First-principles data

Compound & Symmetry & System & experimental value & Functional & Remark & Result \\
\hline
cubic TiS2 & - & - & TiS2 (P-3m1): Debye temperature 234 K (powder, calorimetric, from T^3 term, counting one atom per formula unit, low-temperature heat capacity) & r2SCAN & - & polycrystalline longitudinal sound velocity 5.629 km s⁻¹; speed of sound (shear waves, polycrystal) 3.296 km s⁻¹; Debye temperature ΘD from the average sound velocity 403.2 K \\
Sr2TaNbO7 (strontium tantalum niobium oxide) & #38 & - & - & PBEsol & doubtful & mh* (harmonic average over directions) 2.091 mₑ \\
Rh2Ge (rhodium germanide) & #62 & (100) surface plane, film 8.1 angstroms in thickness & - & r2SCAN+SOC & - & electronic density of states near the Fermi level (within about 0.2 eV) 0.762 states/eV per atom \\
orthorhombic NiSi & #62 & - & - & LDA & - & electronic density of states near the Fermi level (within about 0.2 eV) 0.283 states/eV per atom \\
monoclinic In2Ge2O7 & - & Si-for-Ge substitution (Si_Ge), on 1 of 6 sublattice sites & - & r2SCAN+D3(BJ)-ATM & - & ΔE_sub -3.65 eV \\
KRhSe2 & P-3m1 & (10-10) surface, 6.6 Å film & - & optB88-vdW & doubtful: it includes the strain energy of another functional's geometry & surface energy σ 0.69 J/m^2 \\
HfZr2TiS2O6 & C2 & - & - & HSE06 & - & O–neighbour distance averaged over the 3 closest atoms 2.157 angstrom; S–neighbour distance averaged over the 3 closest atoms 2.491 angstrom \\
Pd-Au-Ag-Hg compound Pd2Au5AgHg & #8 & - & - & LDA & - & electronic density of states near the Fermi level (within about 0.4 eV) 0.346 states/eV per atom \\
CoAu2CuSn4 & P3m1 & - & - & PBEsol & - & lowest zone-centre optic mode frequency (negative when imaginary) 53.97 cm⁻¹ \\
MoIr3 & P63/mmc & Y substituting for Mo, 1 in 6 & - & r2SCAN+SOC & - & ΔE_sub -0.45 eV \\
Nb-Mo-Pt-Al compound Nb3Mo3PtAl & #146 & neutral Mo on the Nb site (Mo_Nb), 32-site supercell, all Δμ = 0 relative to the elemental phases & - & PET-MAD-S 1.6 (machine-learned potential) & - & E_form 0.22 eV \\
BaPd4B & Pnma & - & - & r2SCAN+SOC & doubtful: it includes the strain energy of another functional's geometry & heat of formation -0.53 eV atom⁻¹ \\